Simulation summary

α-silicon nitride [P31c], Pt atom occupying a Si lattice site (Pt_Si), 6c Wyckoff site, 4 N neighbors, mean distance 1.74 Å by DFT-HSE06 -> nearest-neighbour Pt–N distance, charge state +2 1.83 angstrom, Δr(Pt) from the lattice site, q = +2 0.33 angstrom, nearest-neighbour Pt–N distance, charge state +1 1.84 angstrom, Δr(Pt) from the lattice site, q = +1 0.35 angstrom, nearest-neighbour Pt–N distance, charge state 0 1.85 angstrom, Δr(Pt) from the lattice site, q = 0 0.39 angstrom